{"formula": "the gas-phase dissociation MnCp(CO)(NCMe) → Mn(CO)(NCMe) + Cp", "case": "NCMe: acetonitrile", "xc": "PBE0-D3(BJ)//ωB97X-D3(BJ)", "remark": "not checked against measurements; a ground state's spin is unsure", "bond cleavage energy at 0 K [eV]": 2.86}
{"formula": "gas-phase dissociation Hf(OMe)4(SMe2) → Hf(OMe)4 + Me2S", "xc": "r2SCAN-D4//ωB97X-D3(BJ)", "remark": "not checked against measurements", "bond cleavage energy at 0 K [eV]": 0.43}